DFT results

With r²SCAN molecular dynamics, we obtain for the recoil ejection of F from the surface of surface obtained by adding 1.1 F atoms per nm² to bare Al(110) (kick along the outward normal to the F atom, which has 1 F-Al bond to the surface and is outermost, 0.90 nm² cell at 0 K) (remark: this method missed its lab check on differences between elements' cohesive energies; the fragment may still share charge with the slab where its flight was stopped; from the kinematics of one elastic head-on hit from behind, so not a sputtering threshold) an E_min for He ions to deliver the threshold recoil of 11.4 eV, an E_min for Ne ions to deliver the threshold recoil of 6.57 eV, an E_min for Ar ions to deliver the threshold recoil of 7.52 eV, an E_min for Kr ions to deliver the threshold recoil of 10.9 eV, an E_min for Xe ions to deliver the threshold recoil of 14.9 eV and a threshold electron energy for knock-on ejection of 54.0 keV.
With r²SCAN molecular dynamics, we obtain for the recoil ejection of Au from the surface of bare Au(100) (kick along the outward normal to the Au atom, which has 8 Au-Au bonds to the surface and is outermost, 1.35 nm² cell at 0 K) (remark: this method missed its lab check on differences between elements' cohesive energies; from the kinematics of one elastic head-on hit from behind, so not a sputtering threshold) an E_min for He ions to deliver the threshold recoil of 55.5 eV, an E_min for Ne ions to deliver the threshold recoil of 12.9 eV, an E_min for Ar ions to deliver the threshold recoil of 7.73 eV, an E_min for Kr ions to deliver the threshold recoil of 5.18 eV, an E_min for Xe ions to deliver the threshold recoil of 4.52 eV and a threshold electron energy for knock-on ejection of 301 keV.
Calculations on the recoil ejection of H from the surface of initially clean Si(100)-p(2×2) (asymmetric dimers) with 3.4 HF/nm² added (kick along the outward normal to the H atom, which has 1 H-Si bond to the surface and lies 0.08 Å below the highest atom, 1.18 nm² cell at 0 K) with r²SCAN molecular dynamics (remark: this method missed its lab check on differences between elements' cohesive energies; from the kinematics of one elastic head-on hit from behind, so not a sputtering threshold) yield an E_min for He ions to deliver the threshold recoil of 5.60 eV, an E_min for Ne ions to deliver the threshold recoil of 19.9 eV, an E_min for Ar ions to deliver the threshold recoil of 37.5 eV, an E_min for Kr ions to deliver the threshold recoil of 76.7 eV, an E_min for Xe ions to deliver the threshold recoil of 119 eV and a threshold electron energy for knock-on ejection of 1.65 keV.
With r²SCAN molecular dynamics, we obtain for the recoil ejection of F from the surface of initially bare Ge(100), with buckled dimers (p(2×2)), then modified (added F: 7.8 per nm²) (kick along the outward normal to the F atom, which has 1 F-Ge bond to the surface and is outermost, 1.28 nm² cell at 0 K) (remark: this method missed its lab check on differences between elements' cohesive energies; from the kinematics of one elastic head-on hit from behind, so not a sputtering threshold) an E_min for He ions to deliver the threshold recoil of 9.29 eV, an E_min for Ne ions to deliver the threshold recoil of 5.34 eV, an E_min for Ar ions to deliver the threshold recoil of 6.11 eV, an E_min for Kr ions to deliver the threshold recoil of 8.86 eV, an E_min for Xe ions to deliver the threshold recoil of 12.1 eV and a threshold electron energy for knock-on ejection of 44.3 keV.